Computed values

monoclinic Ga1 In1 N6 Sc4 [C2/m]
functional: PET-OMat-S (machine-learned potential)
lowest optical phonon frequency at Γ (imaginary shown as negative): 101.9 cm-1

CdBr3 [C2]
functional: PBEsol
lowest optical phonon frequency at Γ (imaginary shown as negative): 21.37 cm-1
average high-frequency dielectric constant: 3.744
directionally averaged long-wavelength refractive index: 1.935